When a single Cu adatom on Ir(111) under 1.5% of biaxial compression is calculated with DFT (PBEsol) (remark: the same calculation in r2SCAN+rVV10 missed its lab check on metal adatoms), the adsorption energy from the free atom (negative if bound) is -3.552 eV. When one V atom on a perfect InSe monolayer without a substrate (adatom at its binding site) is calculated with r2SCAN+rVV10 (remark: this method missed its lab check), the distance from the sheet's mid-plane is 4.16 Å. When a Zn atom (neighbours O at 1.99, 2.00, 2.01 and 2.04 Å; H at 1.70 Å; nearest metal Zn at 3.02 Å; 1.7 Å from the defect) at interstitial H (charge 0; as H on metal; nearest metals Zn at 1.7 Å, Zn at 1.7 Å, Zn at 3.3 Å, Ga at 3.4 Å and In at 3.5 Å) in amorphous In-Ga-Zn oxide (In:Ga:Zn = 1:1:4) is calculated with LAK on r2SCAN geometries (remark: a learned potential made the glass; the structure isn't a minimum in HSE06; the isotropic part lacks core polarization; this form is never the stable one in HSE06), the isotropic ⁶⁷Zn hyperfine coupling is -47.3 MHz, the principal ⁶⁷Zn hyperfine value (smallest in size) is -32.2 MHz, the principal ⁶⁷Zn hyperfine value (middle in size) is -42.8 MHz and the principal ⁶⁷Zn hyperfine value (largest in size) is -67.0 MHz. When an adatom of Ti on free-standing monolayer WS2 (2H) under 4% biaxial tension is calculated with rev-vdW-DF2, the most stable charge with Fermi level in mid gap is 0.00 e. We ran HSE06//r2SCAN+rVV10 on the reaction HF(g) → HF(surface, split or whole) on restructured surface of fluorine-containing amorphous Al2O3 following uptake of 5.4 HF per nm² (lateral cell area of 1.11 nm²) (remark: not checked against measurements; a rebuilt layer, which a real surface needn't reach; one patch of a glass that a learned potential made) and found that its mean reaction energy (from zero up to this coverage) is -1.18 eV and its mean reaction energy (from 3.6 per nm² up to this coverage) is -1.03 eV. We ran r2SCAN with a full core hole on an O atom (neighbours Ga at 1.81 Å (which has 4 O), Ga at 1.82 Å (4 O), Zn at 1.98 Å (4 O)) in amorphous mixed oxide of indium, gallium and zinc in the atomic proportions 1:2:1 (melt-quench model no. 4, without defects, 1 eV smearing, energy calibration from the experimental ZnO peak position) (remark: such values missed their lab check; a learned potential made the glass) and found that its onset of the O K-edge absorption (where the cross-section reaches 0.25 Mb) is 532.84 eV, its centroid of the O K-edge absorption (over 528 to 548 eV) is 538.84 eV, its peak energy of the O K-edge absorption (1st of 2 peaks) is 537.2 eV and its peak energy of the O K-edge absorption (2nd of 2 peaks) is 541.3 eV. We ran ωB97M-V//ωB97X-D3(BJ) on the reaction TiBr4(g) + e⁻ → TiBr3⁺(g) + Br⁻(g) + e⁻ (remark: not checked against measurements) and found that its thermochemical threshold energy at 0 K is 8.55 eV. When an isolated B⁰–Ir⁰ atom pair (lowest state found, E(AB) − E(A) − E(B)) is calculated with scalar-relativistic PBE0 (remark: not checked against measurements), the interaction energy (0.5 Å apart) is 598.3 eV and the interaction energy (0.6 Å apart) is 333.9 eV. We ran r2SCAN+rVV10//rev-vdW-DF2 on the elementary step CH3CCH* + * → CH3CC* + H* on Mo(110) (remark: not checked against measurements) and found that its reaction energy (each species adsorbed separately) is -0.09 eV. We ran rev-vdW-DF2//r2SCAN+rVV10 on the reaction N2H4 → NHNH2* + H* (dissociative adsorption) on clean rhodium (111) surface (0.99 nm² slab cell) (remark: r2SCAN+rVV10 missed its lab check on barriers; its electronic state is in doubt; r2SCAN+rVV10's magnetism here may be an artefact) and found that its activation barrier (from the adsorbed state) is 0.84 eV, its transition-state energy (relative to the separated reactants) is -0.71 eV and its reverse barrier is 0.75 eV. We ran r2SCAN ΔSCF on r2SCAN+rVV10 geometries on a Si atom (in C4H11OSi; bonded to O and 2 C, and to O of the surface) of the adsorbed product of the step O-H* + SiMe3(OEt) → O-SiMe2(OEt)* + CH4 on amorphous SiO2 with 4.1 OH per nm² (coverage 0.69 per nm²) (remark: its lab check passed, but had no case like this; one small patch, and a learned potential made the glass; the surface is metastable, as it has a lower form; the product may have lower forms) and found that its core-level Si 2p3/2 binding energy (from the vacuum level of the adsorbate-free surface, calibrated to one measured line) is 107.28 eV, its core-level Si 2p3/2 binding-energy shift (relative to the substrate's own line) is -1.58 eV, its initial-state part of the Si 2p3/2 shift (relative to the substrate's own line) is -1.53 eV and its final-state (screening) part of the Si 2p3/2 shift (relative to the substrate's own line) is -0.05 eV. We ran r2SCAN meta-GGA on interstitial Na in Ti5Si3 [P63/mcm] (remark: not checked against measurements) and found that its solution energy (against bulk Na) is 3.71 eV. We ran r2SCAN with semicore states on a Ga atom (bonded to 4 O at 1.80 to 1.88 Å) in a-InGaZnO4 model prepared by cooling at 270 K/ps (no defects, quench #5) (remark: such values missed their lab check; a learned potential made the glass) and found that its quadrupole coupling C_Q of ⁷¹Ga is 15.3 MHz. When C on O's site next to C on O's site in HfZrO4 [Pc] (polar orthorhombic phase, Hf and Zr in alternate (001) planes, charge 0, on the O site with 2 Hf at 2.12 to 2.24 Å and 2 Zr at 2.15 to 2.26 Å and the O site with 2 Hf at 2.13 to 2.25 Å and 2 Zr at 2.13 to 2.26 Å, atom: C with 1 C at 1.36 Å, 2 Zr at 2.19 to 2.23 Å and 2 Hf at 2.45 to 2.82 Å, part of the defect) is calculated with r2SCAN ΔSCF (remark: such values missed their lab check), the core-level C 1s binding-energy shift (relative to C on O's site at charge -2) is 3.19 eV, the initial-state part of the C 1s shift (relative to C on O's site at charge -2) is 3.02 eV and the final-state (screening) part of the C 1s shift (relative to C on O's site at charge -2) is 0.17 eV. When antipolar orthorhombic (Pbca) ZrO2 with Si on 3.12% of the cation sites (stress-free, one quasi-random Zr31SiO64 cell) is calculated with DFT (PBEsol) (remark: not checked against measurements), the energy relative to the polar Pca21 phase is 2.0 meV per formula unit. When the reaction Al(C2H5)(EtCp)* → Al(C2H5)* + (EtCp)* on Al/Co-terminated CoAl(110) is calculated with r2SCAN+rVV10//rev-vdW-DF2 (remark: the same calculation in rev-vdW-DF2 missed its lab check; the program warned about an electronic state; the saddle has no imaginary mode on a rigid slab; the energy of spin polarization is rev-vdW-DF2's; the slab's lower magnetic state isn't used), the activation barrier from the adsorbed reactant is 0.59 eV. We ran r2SCAN+rVV10 on HfO2 (polar orthorhombic, No. 29) doped with Ta on 6.25% of cation sites and N on 3.12% of anion sites (zero external stress, random alloy modelled by one Hf30Ta2O62N2 SQS) and found that its mean static permittivity (at fixed strain) is 21.9, its static permittivity along the long axis a (at fixed strain) is 19.2, its static permittivity along b (at fixed strain) is 23.6 and its static permittivity along the polar axis c (at fixed strain) is 22.8. We ran r2SCAN meta-GGA on O-vacancy defect near the interface of an amorphous HfO2 film on amorphous InGaZn4O7 (a-InGaZn4O7 side, 1.8 Å from interface 1, local coordination 1 Ga + 1 In + 2 Zn) (remark: one site in one model; shallow levels aren't counted; a lower structure may be missing) and found that its stable charge across the gap of amorphous InGaZn4O7 is 2 e. We ran DFT (PBEsol) on rs-GaN with 12.5 cation% Zn and 4.17 cation% Mo (zero external stress, random alloy modelled by one Ga40Zn6Mo2N48 SQS) (remark: not checked against measurements) and found that its lattice constant a is 4.249 Å. We ran rev-vdW-DF2//r2SCAN+rVV10 on the reaction [CH3O3S]* + MoCl5 → Cl* + [CH3O3S]MoCl4* at a full inhibitor layer of methanesulfonic acid (bound by MeSO3H → CH3SO3* + ½ H2; 6.1 per nm²), less one molecule per cell, on bare W(110) (1.48 nm² cell) (remark: not checked against measurements; the reference layer relaxed to a lower form) and found that its transition-state energy (relative to the separated reactants) is 0.34 eV, its activation barrier (from the adsorbed state) is 2.21 eV and its reaction energy (from the separated reactants to the adsorbed products) is -0.15 eV. We ran r2SCAN meta-GGA on the complex formed by a H interstitial defect and a H interstitial defect in m-hafnium oxide (spin-polarized, total moment 1 μB at charge state -1 and 0 μB at charge state -2, not the lowest-energy structure but a metastable one at charge state -1) (remark: one charge is never the lowest (negative U); it has rearranged away from the named sites; the pair isn't bound at some charges) and found that its mass-weighted displacement ΔQ between the charge states (-1/-2) is 3.65 amu^½ Å and its largest displacement of an atom between the charge states (-1/-2) is 0.49 Å. When SiClF3 on the Si-terminated C49-TiSi2(021) surface (a < c < b) is calculated with RPBE//rev-vdW-DF2 (remark: the same calculation in rev-vdW-DF2 missed its lab check), the adsorption energy (negative if bound) is 0.10 eV and the formation energy (against HF(g), SiH4(g), HCl(g) and H2(g)) is -4.06 eV. When the reaction ScCl2⁺(g) → ScCl(g) + Cl⁺(g) is calculated with ωB97M-V//ωB97X-D3(BJ) (remark: not checked against measurements; a ground state's spin is unsure; spin-contaminated), the dissociation energy at 0 K is 10.78 eV. We ran r2SCAN+rVV10//rev-vdW-DF2 on SiH2I2/t-WSi2(112) (Si-terminated) (remark: the same calculation in rev-vdW-DF2 missed its lab check) and found that its adsorption energy (negative if bound) is -0.66 eV and its formation energy (against HI(g), SiH4(g) and H2(g)) is -2.06 eV. We ran ωB97M-V//r2SCAN+rVV10 on the reaction [C2H3O2]* + Hf(MeCp)2Me(OMe) → Me* + [C2H3O2]Hf(MeCp)2(OMe) (Hf(MeCp)2Me(OMe) = methoxo(methyl)bis(methylcyclopentadienyl)hafnium) at a full inhibitor layer of acetic acid (bound by AcOH + NH2* → C2H3O2* + NH3; 4.3 per nm²) on amorphous Si3N4 with surface densities of 4.3 NH2 and 4.3 NH per nm² (lateral cell area: 1.16 nm²) (remark: not checked against measurements; its edge-sharing tetrahedra may be unusually reactive; one patch of a glass that a learned potential made; the separated products may be too high; the slab has a lower form) and found that its reaction energy (from the separated reactants to the separated products) is -0.42 eV. When an Au interstitial defect in anatase titanium dioxide is calculated with r2SCAN with HSE06 band edges (remark: a further charge may be stable; a lower state may be missing), the highest stable charge is 3 e and the lowest stable charge is 1 e. We ran dielectric-dependent range-separated hybrid r2SCAN on an adatom of H on free-standing monolayer SnO (remark: such values missed their lab check) and found that its transition level above valence band (+1/-1) is 2.90 eV, its transition level below conduction band (+1/-1) is 2.72 eV and its transition level relative to the vacuum level (+1/-1) is -4.15 eV. When an isolated pair of neutral Mn and Ba atoms (lowest electronic state found, the interaction energy over the bare nuclei's repulsion) is calculated with scalar-relativistic r2SCAN (remark: not checked against measurements), the screening function (0.3 Å apart) is 0.128, the screening function (0.35 Å apart) is 0.101, the screening function (0.4 Å apart) is 0.0808, the screening function (0.45 Å apart) is 0.0649, the screening function (0.5 Å apart) is 0.0516 and the screening function (0.6 Å apart) is 0.0333. We ran r2SCAN+rVV10 on the reaction Si-C + H2S → Si-SH + H-C of one molecule with one Si-C bond in hydrogenated a-SiCN containing 39 atom % H (Si36N22C28H54 supercell) (pre-reaction complex at one representative 1.9 Å Si–C bond, attacked Si coordinated by 1 N and 3 C, leaving C by 1 H and 3 Si at 104°, 110° and 121° to that bond) (remark: the glass is a bond-switching model) and found that its Bader charge of the attacked Si is 2.78 e, its Bader charge of the leaving C is -2.05 e, its Bader charge of the molecule's S is 0.06 e and its Bader charge of the transferred H is -0.07 e. When Ti substituting for Ge at the (111) coherent twin boundary in cubic germanium [Fd-3m, No. 227] (q = 0) is calculated with PBEsol on rescaled r2SCAN geometries (VASP) (remark: not checked against measurements), the segregation energy (on the site nearest the fault plane, negative if bound) is -0.131 eV. When a Ga dopant on a Sc site in cubic scandium trialuminide [Pm-3m, No. 221] is calculated with PBEsol + defect scattering theory (remark: not checked against measurements), the residual resistivity in the dilute limit is 13.2 μΩ cm per at.%. When the first transition state for Y–O bond cleavage in YCl2(H2O)-OY(OH)2(H2O) (Y2O3 cluster model) by H3PO4 in water (3 further explicit waters, etchant at 1 mol/L, a path on which the metal first binds the new group; at this point: Y-O forms) is calculated with ωB97M-V/SMD//B3LYP-D4, the Y-O Wiberg bond order (bond to the leaving group) is 0.54, the intrinsic atomic orbital charge on the central Y is 1.31 e, the intrinsic atomic orbital charge on the leaving O is -0.82 e and the Y-O Wiberg bond order (forming bond) is 0.08.